Calculated properties

## triclinic O8P2V3 (space group P-1)
r2SCAN+U results
formation energy: -2.42 eV atom⁻¹

## monoclinic CsF3H (space group P21/c)
r²SCAN results
formation energy: -1.93 eV atom⁻¹

## orthorhombic CdF4Na2 (space group Pbam)
r²SCAN results
formation energy: -2.74 eV atom⁻¹

## triclinic FeO6SbSr2 (space group P-1)
r2SCAN+U results
formation energy: -2.46 eV atom⁻¹

## Mg13Al14 (space group Im-3m)
r²SCAN results
formation energy: 0.09 eV atom⁻¹

## orthorhombic AsBa3O6 (space group Cmc21)
r²SCAN results
formation energy: -2.40 eV atom⁻¹

## cubic AuNb3Zn (space group P213)
r²SCAN results
formation energy: -0.13 eV atom⁻¹

## tetragonal In2Pd2Y (space group P4/nmm)
r²SCAN results
formation energy: -0.67 eV atom⁻¹

## tetragonal Au5Ca4La (space group P4/mmm)
r²SCAN results
formation energy: -0.82 eV atom⁻¹

## tetragonal BPd4Pt2Y2 (space group I4/mmm)
r²SCAN results
formation energy: -0.95 eV atom⁻¹

## rhombohedral N8PuSr3Th3 (space group R-3m)
r²SCAN results
formation energy: -1.39 eV atom⁻¹

## monoclinic FePO4·2H2O (space group P21/c)
r2SCAN+U results
formation energy: -1.67 eV atom⁻¹
measured: FePO4(H2O)2 (phase not stated): formation enthalpy -451.3 kcal/mol, or -1.631 eV/atom (298 K)

## orthorhombic BRhW (space group Cmcm)
r²SCAN results
formation energy: -0.27 eV atom⁻¹

## tetragonal AgLaSc2 (space group P4/mmm)
r²SCAN results
formation energy: -0.09 eV atom⁻¹

## Ba2Pt4AgSn3 (space group P-4m2)
r²SCAN results
formation energy: -0.74 eV atom⁻¹

## monoclinic BaO16Pd8 (space group Pc)
r²SCAN results
formation energy: -0.73 eV atom⁻¹

## CaBi2Cu2O4Se2 (space group I4/mmm)
r2SCAN+rVV10 results
formation energy: -1.26 eV atom⁻¹

## monoclinic DyEr2In3Te6 (space group C2/m)
r2SCAN+rVV10 results
formation energy: -1.12 eV atom⁻¹

## monoclinic Cl6KNpRb2 (space group P21/c)
r2SCAN+rVV10 results
formation energy: -2.39 eV atom⁻¹

## Sc5ZnAl4 (space group P4/mmm)
r²SCAN results
formation energy: -0.46 eV atom⁻¹

## cubic EuF6In (space group Fm-3m)
r²SCAN results
formation energy: -3.33 eV atom⁻¹

## orthorhombic La4O4Sb3 (space group Amm2)
r²SCAN results
formation energy: -2.69 eV atom⁻¹

## Sr2PdP3 (space group P21/c)
r²SCAN results
formation energy: -1.05 eV atom⁻¹

## trigonal ordered In0.5Ga0.5Te0.5Se0.5 (space group P3m1)
r2SCAN+rVV10 results
formation energy: -0.46 eV atom⁻¹